Simulation summary

## Ba2Hf2P3F3 (P-6m2)
DFT-PBE results
density of states N(E) averaged over approximately E_F ± 0.2 eV: 0.202 states/eV per atom

## beta1-Ni₃Si
DFT-PBEsol results
remark: doubtful
density of states N(E) averaged over approximately E_F ± 0.2 eV: 0.449 states/eV per atom

## trigonal CNNb₂ (P3m1)
DFT (LDA) results
density of states N(E) averaged over approximately E_F ± 0.2 eV: 0.692 states/eV per atom

## Hf2NbMoN4 (P-6m2), +0.5% biaxial strain in the (0001) plane
DFT-PBEsol results
density of states N(E) averaged over approximately E_F ± 0.2 eV: 0.435 states/eV per atom
strain-induced change in total energy: 0.972 meV per atom
direction-averaged in-plane stress σ_ip (positive for tension): 2.960 GPa

## Pb2Ge (Fm-3m)
DFT (LDA) results
density of states N(E) averaged over approximately E_F ± 0.2 eV: 0.321 states/eV per atom
mean carrier speed at the Fermi energy: 8.439 10⁵ m/s
isotropic shear modulus μ (Hill approximation): 4.48 GPa
VRH-averaged elastic modulus E: 13.05 GPa
elastic stiffness constant C11: 61.25 GPa
elastic stiffness constant C12: 43.04 GPa

## tetragonal AlBi₂FeO₆ (P4/mmm)
DFT-r2SCAN results
density of states N(E) averaged over approximately E_F ± 0.2 eV: 0.269 states/eV per atom
spin polarization near E_F: -54.23 %

## fcc Ca (Fm-3m)
DFT-PBE results
density of states N(E) averaged over approximately E_F ± 0.2 eV: 1.309 states/eV per atom
mean carrier speed at the Fermi energy: 3.841 10⁵ m/s
polarization-averaged intraband plasma energy: 4.250 eV
⟨ρλ⟩ (orientational average): 12.00 10⁻¹⁶ Ω m²

## tetragonal KO₃Sn (P4mm), [100], [001] shear strain component = +3.6%
DFT (LDA) results
density of states N(E) averaged over approximately E_F ± 0.2 eV: 0.988 states/eV per atom